First-principles data

formula; symmetry; functional; remark; top zone-centre optical mode [cm⁻¹]
alpha-AlLiO2; -; PBEsol; without LO-TO splitting; 714
S4SnZr; P2/m; LDA; without LO-TO splitting; 336